When SrCoGe2O6 (C2/c) (at 300 K) is calculated with r²SCAN+U, the median phonon mean free path for heat conduction is 35 nm, the median speed of heat-carrying phonons is 2.8 km s⁻¹ and the median lifetime of heat-carrying phonons is 11 ps.
We ran r2SCAN on Mn2TiS4 (Cm) (at 300 K) and found that its median phonon mean free path for heat conduction is 14 nm, its median speed of heat-carrying phonons is 2.7 km s⁻¹ and its median lifetime of heat-carrying phonons is 4.4 ps.
When Y3MoO6 (R-3) (at 600 K) is calculated with r²SCAN+U, the median phonon mean free path for heat conduction is 46 nm, the median speed of heat-carrying phonons is 3.2 km s⁻¹ and the median lifetime of heat-carrying phonons is 13 ps.
We ran r²SCAN+rVV10 on Sr4SeS3 (P4/mmm) (at 600 K) and found that its median phonon mean free path for heat conduction is 19 nm, its median speed of heat-carrying phonons is 2.5 km s⁻¹ and its median lifetime of heat-carrying phonons is 8.0 ps.
When Li3TaO4 (C2/m) (at 300 K) is calculated with r2SCAN, the median phonon mean free path for heat conduction is 13 nm, the median speed of heat-carrying phonons is 4.2 km s⁻¹ and the median lifetime of heat-carrying phonons is 2.8 ps.
We ran r²SCAN+rVV10 on BaSr3Sb2O (I4mm) (at 600 K) and found that its median phonon mean free path for heat conduction is 12 nm, its median speed of heat-carrying phonons is 2.1 km s⁻¹ and its median lifetime of heat-carrying phonons is 5.2 ps.
We ran r2SCAN on Zn2TeS (P-4m2) (at 300 K) and found that its median phonon mean free path for heat conduction is 160 nm, its median speed of heat-carrying phonons is 2.2 km s⁻¹ and its median lifetime of heat-carrying phonons is 75 ps.
When spinel Hf3N4 (at 600 K) is calculated with r2SCAN, the median phonon mean free path for heat conduction is 34 nm, the median speed of heat-carrying phonons is 3.0 km s⁻¹ and the median lifetime of heat-carrying phonons is 12 ps.
We ran r2SCAN on Cu2Sc2Ge4O13 (P21/m) (at 600 K) and found that its median phonon mean free path for heat conduction is 20 nm, its median speed of heat-carrying phonons is 2.5 km s⁻¹ and its median lifetime of heat-carrying phonons is 6.9 ps.
We ran r²SCAN+rVV10 on Zn2Sn2SbP3 (C2) (at 300 K) and found that its median phonon mean free path for heat conduction is 230 nm, its median speed of heat-carrying phonons is 2.4 km s⁻¹ and its median lifetime of heat-carrying phonons is 97 ps.
We ran r2SCAN on ZnAu2O4 (I41/amd) (at 300 K) and found that its median phonon mean free path for heat conduction is 31 nm, its median speed of heat-carrying phonons is 2.4 km s⁻¹ and its median lifetime of heat-carrying phonons is 14 ps.
When C22H12MnO8 (P-1) (at 300 K) is calculated with r²SCAN+rVV10, the median phonon mean free path for heat conduction is 14 nm, the median speed of heat-carrying phonons is 2.8 km s⁻¹ and the median lifetime of heat-carrying phonons is 4.4 ps.